First-principles data

crystal & symmetry & theory & computed band gap [eV] \\
\hline
YAl3S6 & C2/c & r2SCAN+rVV10 & 2.92 \\
vanadium(II) phosphate & C2/m, #12 & r2SCAN+U & 3.00 \\
Bi$_2$FeTe$_5$ & Pm, #6 & r2SCAN+rVV10 & 0.53 \\
Mg$_2$Ga$_2$PN$_5$ & Cc, #9 & r2SCAN+rVV10 & 3.11 \\